Computed values

We ran r²SCAN on monoclinic CaMgPt2O6 in C2/m, no. 12 (temperature: 300) and found that its phonon mean free path at 50% cumulative lattice thermal conductivity at room temperature (BTE, r2SCAN) is 69.0 nm.